Computed values

[r²SCAN+rVV10] La4P2Te (R-3m): computed band gap of the monolayer = 0.00 eV